crystal	case	theory	remark	result
*IrCl(CO)3 + *AlI3 → *Ir(CO)3 + *AlClI3 on the mixed Al/Ir-terminated IrAl(110) surface	-	optB88-vdW//rev-vdW-DF2	this method puts whole depositions too far uphill; a bond is so stretched that an adsorbate may be little more than its pieces	surface reaction energy ΔE, each adsorbate in its own cell -0.81 eV
otherwise pristine Si(001)-2×1 surface except for one C atom located just underneath the site	reaction SiH2Cl* → SiH2* + Cl* (decomposition of an adsorbed fragment; the group's Cl moves to a surface Si atom that is two bonds from its site, and its Si atom bonds to a surface Si atom that is two bonds from its site) at the two atoms of one dimer (Si-SiH2Cl and Si-Cl), 2.36 nm² surface cell	rev-vdW-DF2//r²SCAN+rVV10	not checked against measurements	energy of reaction to the product, lowest-energy site found -1.01 eV